RPBE//rev-vdW-DF2 predicts that the reaction cyclo[CCHCH(O)CHCH]* → cyclo[CCCH(O)CHCH]* + H* on Ru(10-11) (remark: not checked against measurements) has a reaction energy E_rxn, non-interacting separate adsorbates of 0.33 eV.
rev-vdW-DF2 predicts that the splitting of surface-bound SiO into adsorbed oxygen and silicon atoms on Mo(111) (remark: not checked against measurements) has a reaction energy E_rxn, non-interacting separate adsorbates of -0.41 eV.
r²SCAN+rVV10 gives the reaction [C6H6N]* + Ru(tmm)(CO)3 → [C6H6N]Ru(tmm)(CO)2* + CO (Ru(tmm)(CO)3 = tricarbonyl(trimethylenemethane)ruthenium) at a full inhibitor layer of aniline (bound by aniline → C6H6N* + H*; 1.4 per nm²), less one molecule per cell, on dried a-SiO2 with strained, exposed Si sites and 1.4 free OH/nm² (lateral cell area: 1.45 nm²) (remark: not checked against measurements; one patch of a glass that a learned potential made; the slab has a lower form) a ΔE, separated reactants → adsorbed products of 1.26 eV.
optB88-vdW//rev-vdW-DF2 gives the reaction (MeCp)* → cyclo[C(CH2)CHCHCHCH]* + H* on Ir(211) (remark: not checked against measurements) a reaction energy E_rxn, non-interacting separate adsorbates of -0.44 eV.